hexagonal cobalt metal (Co) (P6₃/mmc), free-standing (0001) nanofilm (thickness 0.79 nm), 4 atomic layers, 300 K, current along [1-100]; RPBE on rescaled PBEsol geometries (remark: not checked against measurements; a lower magnetic state may have been missed); ballistic electrical conductance per unit width with a rigid -0.2 eV shift of the Fermi level 11.1 G₀/nm; ballistic electrical conductance per unit width with a rigid -0.1 eV shift of the Fermi level 11.2 G₀/nm; ballistic electrical conductance per unit width with a rigid +0.1 eV shift of the Fermi level 12.3 G₀/nm; ballistic electrical conductance per unit width with a rigid +0.2 eV shift of the Fermi level 13.9 G₀/nm
cubic elemental rhodium (Rh) (Fm-3m), free-standing (110) nanofilm (thickness 0.27 nm), 2 atomic layers, 300 K, current along [1-10]; RPBE on rescaled r2SCAN geometries (remark: not checked against measurements); ballistic electrical conductance per unit width with a rigid -0.2 eV shift of the Fermi level 6.33 G₀/nm; ballistic electrical conductance per unit width with a rigid -0.1 eV shift of the Fermi level 6.47 G₀/nm; ballistic electrical conductance per unit width with a rigid +0.1 eV shift of the Fermi level 7.40 G₀/nm; ballistic electrical conductance per unit width with a rigid +0.2 eV shift of the Fermi level 7.88 G₀/nm
tetragonal moly disilicide (MoSi₂) (I4/mmm), free-standing (110) nanofilm (thickness 1.13 nm), 5 atomic layers, with 5.6 O atoms/nm² adsorbed in an ordered layer on the top face, 300 K, current along [1-10]; PBEsol on rescaled r2SCAN geometries (remark: not checked against measurements); ballistic electrical conductance per unit width with a rigid -0.2 eV shift of the Fermi level 3.40 G₀/nm; ballistic electrical conductance per unit width with a rigid -0.1 eV shift of the Fermi level 2.93 G₀/nm; ballistic electrical conductance per unit width with a rigid +0.1 eV shift of the Fermi level 6.12 G₀/nm; ballistic electrical conductance per unit width with a rigid +0.2 eV shift of the Fermi level 6.01 G₀/nm
hexagonal niobium disilicide (NbSi₂) (P6₂22), free-standing (0001) nanofilm (thickness 0.88 nm), 4 atomic layers, 300 K, current along [11-20]; RPBE on rescaled r2SCAN geometries (remark: not checked against measurements); ballistic conductance normalised to width 6.92 G₀/nm; Sharvin conductance per unit area 0.606 ×10¹⁵ S/m²; per-area ballistic conductance ratio (G/A)/(G/A)_bulk 1.71; conductivity relative to bulk at the same constant relaxation time 1.49
cubic molybdenum (Mo) (Im-3m), free-standing (110) nanofilm (thickness 1.78 nm), 8 atomic layers, with 7.1 H atoms/nm² adsorbed in an ordered layer on the top face, 300 K, current along [001]; PBEsol on rescaled r2SCAN geometries (remark: not checked against measurements); ballistic electrical conductance per unit width with a rigid -0.2 eV shift of the Fermi level 26.0 G₀/nm; ballistic electrical conductance per unit width with a rigid -0.1 eV shift of the Fermi level 26.8 G₀/nm; ballistic electrical conductance per unit width with a rigid +0.1 eV shift of the Fermi level 27.0 G₀/nm; ballistic electrical conductance per unit width with a rigid +0.2 eV shift of the Fermi level 28.2 G₀/nm
cubic rhodium aluminide (RhAl) (Pm-3m), free-standing (110) nanofilm (thickness 4 nm), 19 atomic layers, 300 K, current along [1-10]; RPBE on rescaled r2SCAN geometries (remark: not checked against measurements); ballistic electrical conductance per unit width with a rigid -0.2 eV shift of the Fermi level 17.9 G₀/nm; ballistic electrical conductance per unit width with a rigid -0.1 eV shift of the Fermi level 18.2 G₀/nm; ballistic electrical conductance per unit width with a rigid +0.1 eV shift of the Fermi level 21.1 G₀/nm; ballistic electrical conductance per unit width with a rigid +0.2 eV shift of the Fermi level 25.5 G₀/nm
TiSi (Pnma), free-standing 0.33 nm thick (100) film, 4 atomic layers, both faces Ti-terminated and cut 0.86 Å above the next Si layer, 300 K, current along [010]; RPBE on rescaled r2SCAN geometries (remark: not checked against measurements; very sensitive to the Fermi level); ballistic electrical conductance per unit width with a rigid -0.2 eV shift of the Fermi level 2.92 G₀/nm; ballistic electrical conductance per unit width with a rigid -0.1 eV shift of the Fermi level 2.13 G₀/nm; ballistic electrical conductance per unit width with a rigid +0.1 eV shift of the Fermi level 1.21 G₀/nm; ballistic electrical conductance per unit width with a rigid +0.2 eV shift of the Fermi level 2.33 G₀/nm
tetragonal niobium monoarsenide (NbAs) (I4₁md), free-standing (100) nanofilm (thickness 0.69 nm), 4 atomic layers, with 2.4 H atoms/nm² adsorbed in an ordered layer on the top face, 300 K, current along [001]; PBEsol on rescaled r2SCAN geometries (remark: not checked against measurements; a slightly lower magnetic state may exist); ballistic conductance normalised to width 2.41 G₀/nm; Sharvin conductance per unit area 0.271 ×10¹⁵ S/m²; per-area ballistic conductance ratio (G/A)/(G/A)_bulk 12.2; conductivity relative to bulk at the same constant relaxation time 12.0
cubic scandium trialuminide (Al₃Sc) (Pm-3m), free-standing (111) nanofilm (thickness 2.36 nm), 10 atomic layers, 300 K, current along [10-1]; r2SCAN (remark: not checked against measurements); ballistic electrical conductance per unit width with a rigid -0.2 eV shift of the Fermi level 12.4 G₀/nm; ballistic electrical conductance per unit width with a rigid -0.1 eV shift of the Fermi level 12.0 G₀/nm; ballistic electrical conductance per unit width with a rigid +0.1 eV shift of the Fermi level 11.0 G₀/nm; ballistic electrical conductance per unit width with a rigid +0.2 eV shift of the Fermi level 10.1 G₀/nm
cubic nickel monoaluminide (NiAl) (Pm-3m), free-standing (111) nanofilm (thickness 1.07 nm), 13 atomic layers, both faces Al-terminated, 300 K, current along [1-21]; RPBE on rescaled r2SCAN geometries (remark: not checked against measurements); ballistic conductance normalised to width 9.89 G₀/nm; Sharvin conductance per unit area 0.701 ×10¹⁵ S/m²; per-area ballistic conductance ratio (G/A)/(G/A)_bulk 0.691; conductivity relative to bulk at the same constant relaxation time 0.712
cubic intermetallic IrAl (Pm-3m), free-standing (110) nanofilm (thickness 0.64 nm), 3 atomic layers, with 7.9 N atoms/nm² adsorbed in an ordered layer on the top face, 300 K, current along [1-10]; PBEsol + non-self-consistent spin-orbit coupling on rescaled r2SCAN geometries (remark: not checked against measurements); ballistic electrical conductance per unit width with a rigid -0.2 eV shift of the Fermi level 5.57 G₀/nm; ballistic electrical conductance per unit width with a rigid -0.1 eV shift of the Fermi level 5.28 G₀/nm; ballistic electrical conductance per unit width with a rigid +0.1 eV shift of the Fermi level 4.62 G₀/nm; ballistic electrical conductance per unit width with a rigid +0.2 eV shift of the Fermi level 3.44 G₀/nm
hexagonal molybdenum monophosphide (MoP) (P-6m2), free-standing (0001) nanofilm (thickness 1.11 nm), 7 atomic layers, both faces Mo-terminated, 300 K, current along [11-20]; PBEsol on rescaled r2SCAN geometries (remark: not checked against measurements); ballistic electrical conductance per unit width with a rigid -0.2 eV shift of the Fermi level 11.7 G₀/nm; ballistic electrical conductance per unit width with a rigid -0.1 eV shift of the Fermi level 11.3 G₀/nm; ballistic electrical conductance per unit width with a rigid +0.1 eV shift of the Fermi level 9.24 G₀/nm; ballistic electrical conductance per unit width with a rigid +0.2 eV shift of the Fermi level 9.19 G₀/nm
cubic ruthenium monoaluminide (RuAl) (Pm-3m), free-standing (100) nanofilm (thickness 0.75 nm), 5 atomic layers, both faces Al-terminated, with 5.6 H atoms/nm² adsorbed in an ordered layer on the top face, 300 K, current along [010]; PBEsol on rescaled r2SCAN geometries (remark: not checked against measurements); ballistic electrical conductance per unit width with a rigid -0.2 eV shift of the Fermi level 7.42 G₀/nm; ballistic electrical conductance per unit width with a rigid -0.1 eV shift of the Fermi level 5.74 G₀/nm; ballistic electrical conductance per unit width with a rigid +0.1 eV shift of the Fermi level 4.40 G₀/nm; ballistic electrical conductance per unit width with a rigid +0.2 eV shift of the Fermi level 4.26 G₀/nm
hexagonal elemental ruthenium (Ru) (P6₃/mmc), free-standing (10-10) nanofilm (thickness 1.17 nm), 10 atomic layers, both faces Ru-terminated and cut 0.78 Å above the next layer, 300 K, current along [0001]; RPBE on rescaled r2SCAN geometries (remark: not checked against measurements; functionals differ widely on its moments); ballistic electrical conductance per unit width with a rigid -0.2 eV shift of the Fermi level 16.1 G₀/nm; ballistic electrical conductance per unit width with a rigid -0.1 eV shift of the Fermi level 17.0 G₀/nm; ballistic electrical conductance per unit width with a rigid +0.1 eV shift of the Fermi level 15.7 G₀/nm; ballistic electrical conductance per unit width with a rigid +0.2 eV shift of the Fermi level 16.8 G₀/nm
cubic cobalt disilicide (CoSi₂) (Fm-3m), free-standing (111) nanofilm (thickness 3.07 nm), 30 atomic layers, both faces Si-terminated and cut 0.77 Å above the next Co layer, with 8.2 H atoms/nm² adsorbed in an ordered layer on the top face, 300 K, current along [10-1]; r2SCAN (remark: not checked against measurements); ballistic electrical conductance per unit width with a rigid -0.2 eV shift of the Fermi level 29.8 G₀/nm; ballistic electrical conductance per unit width with a rigid -0.1 eV shift of the Fermi level 28.5 G₀/nm; ballistic electrical conductance per unit width with a rigid +0.1 eV shift of the Fermi level 27.0 G₀/nm; ballistic electrical conductance per unit width with a rigid +0.2 eV shift of the Fermi level 25.1 G₀/nm
Al (Fm-3m), free-standing 0.42 nm thick (110) film, 3 atomic layers, 300 K, current along [001]; PBEsol on rescaled r2SCAN geometries (remark: not checked against measurements); ballistic conductance normalised to width 6.75 G₀/nm; Sharvin conductance per unit area 1.23 ×10¹⁵ S/m²; per-area ballistic conductance ratio (G/A)/(G/A)_bulk 0.793; conductivity relative to bulk at the same constant relaxation time 0.662